| Formula | Method | Rigid work of separation [J/m2] | Interlayer distance [angstrom] | WF of the contact [eV] | Vacuum level shift on adding the 2D layer [eV] |
|---|---|---|---|---|---|
| monolayer MoSSe (Se side down) on Y(0001) | r2SCAN+rVV10 | 1.62 | 2.46 | 3.33 | 1.67 |